A (100)-oriented surface of lanthanum ditelluride (LaTe₂) in Pma2, no. 28 (6.8 Å slab) was studied in PBEsol, where its mean nearest-neighbour distance equals 3.137 Å, its height difference between the highest and lowest nuclei in the film equals 4.525 Å and its shortest interatomic distance d_min equals 3.087 Å.